formula & symmetry & functional & isochoric specific heat at 298 K [J/(g K)] \\
\hline
Cl$_2$Co$_2$O$_4$Sr$_3$ & I4/mmm, #139 & r²SCAN+U & 0.470 \\